1. calcite-type TiBO₃ (#167): r2SCAN bulk modulus 192 GPa
2. (110)-oriented orthorhombic InNb₅ surface (#65): r2SCAN surface energy 2.18 J/m2